Computed values

- single Sn atom on freestanding 1H-phase MoSe2 monolayer with both Se atoms removed from each of two neighbouring columns, as-landed position, N_sheet = 77 with PBC: r2SCAN+rVV10 E_HOMO − E_vac (atom side) -5.38 eV, LUMO energy referenced to vacuum at the atom-bearing face -4.65 eV
- one Cu adatom on a free-standing one-layer h-BN sheet with a single B vacancy whose 3 rim atoms are O in place of the host atoms, as-landed position, N_sheet = 71 with PBC: HSE06+rVV10 on r2SCAN+rVV10 geometries E_HOMO − E_vac (atom side) -3.64 eV, LUMO energy referenced to vacuum at the atom-bearing face -1.94 eV
- free-standing monolayer 1H-WSe2 with two neighbouring empty Se columns, sheet supercell, N_atoms = 77: HSE06+rVV10 on r2SCAN+rVV10 geometries highest occupied molecular orbital (HOMO) energy with respect to vacuum -5.61 eV, LUMO energy relative to the vacuum level -4.37 eV
- one Cu atom on free-standing monolayer 1H-MoS2 with one S vacancy in the upper face, where it lands from above, in a periodic sheet of 80 atoms: HSE06+rVV10 on r2SCAN+rVV10 geometries E_HOMO − E_vac (atom side) -5.58 eV, LUMO energy referenced to vacuum at the atom-bearing face -4.68 eV
- one Hf atom on suspended single-layer 1H-WS2 with a vacancy cluster of one W plus three nearest-neighbour S atoms, cut from the top face, at its adsorption site for approach from above, sheet supercell of 77 atoms: HSE06+rVV10 on r2SCAN+rVV10 geometries E_HOMO − E_vac (atom side) -6.06 eV, LUMO energy referenced to vacuum at the atom-bearing face -5.53 eV
- one antimony atom on an unsupported 1H-phase MoTe2 monolayer with one tellurium vacancy on the upper side, at its adsorption site for approach from above, sheet supercell of 62 atoms: HSE06+rVV10 on r2SCAN+rVV10 geometries E_HOMO − E_vac (atom side) -5.34 eV, LUMO energy referenced to vacuum at the atom-bearing face -4.84 eV
- one Cs atom on free-standing monolayer h-BN with a four-atom hole (one N and its three neighbours), where it lands, in a periodic sheet of 68 atoms: r2SCAN+rVV10 E_HOMO − E_vac (atom side) -5.18 eV, LUMO energy referenced to vacuum at the atom-bearing face -4.74 eV
- Cu adatom on free-standing 1H-WSe2 monolayer with a WSe_6 vacancy, one W removed with all six nearest Se, as-landed position, N_sheet = 74 with PBC: HSE06+rVV10 on r2SCAN+rVV10 geometries E_HOMO − E_vac (atom side) -5.49 eV, LUMO energy referenced to vacuum at the atom-bearing face -5.06 eV
- one Rh atom on free-standing monolayer h-BN with a six-atom hole (one ring), as-landed position, N_sheet = 66 with PBC: r2SCAN+rVV10 E_HOMO − E_vac (atom side) -4.88 eV, LUMO energy referenced to vacuum at the atom-bearing face -3.52 eV
- one Ir adatom on a free-standing one-layer h-BN sheet with a single B vacancy whose 3 rim atoms are O in place of the host atoms, as-landed position, N_sheet = 71 with PBC: r2SCAN+rVV10 E_HOMO − E_vac (atom side) -4.65 eV, LUMO energy referenced to vacuum at the atom-bearing face -3.20 eV
- lone Co atom on a substrate-free pristine GaSe single layer, as-landed position, N_sheet = 64 with PBC: HSE06+rVV10 on r2SCAN+rVV10 geometries E_HOMO − E_vac (atom side) -5.92 eV, LUMO energy referenced to vacuum at the atom-bearing face -3.72 eV
- one Mg atom on unsupported monolayer h-BN with one missing N atom, at its adsorption site for approach from above, sheet supercell of 71 atoms: r2SCAN+rVV10 E_HOMO − E_vac (atom side) -3.79 eV, LUMO energy referenced to vacuum at the atom-bearing face -2.48 eV
- Cr single atom on a free-standing 1H-MoTe2 monolayer with a single O-for-Te substitution in the top Te layer, at its adsorption site for approach from above, sheet supercell of 63 atoms: HSE06+rVV10 on r2SCAN+rVV10 geometries E_HOMO − E_vac (atom side) -4.54 eV, LUMO energy referenced to vacuum at the atom-bearing face -3.67 eV
- one sodium atom on an unsupported 1T-PtS2 monolayer with two sulfur vacancies, one on each side, at the closest possible distance, as-landed position, N_sheet = 46 with PBC: r2SCAN+rVV10 E_HOMO − E_vac (atom side) -4.94 eV, LUMO energy referenced to vacuum at the atom-bearing face -4.36 eV
- single Au atom on freestanding InSe monolayer with one Se vacancy in the top Se layer, at its adsorption site for approach from above, sheet supercell of 63 atoms: r2SCAN+rVV10 E_HOMO − E_vac (atom side) -4.73 eV, LUMO energy referenced to vacuum at the atom-bearing face -4.28 eV
- Au adatom on free-standing 1H-MoS2 monolayer with a MoS_6 vacancy, one Mo removed with all six nearest S, as-landed position, N_sheet = 74 with PBC: r2SCAN+rVV10 E_HOMO − E_vac (atom side) -5.82 eV, LUMO energy referenced to vacuum at the atom-bearing face -5.58 eV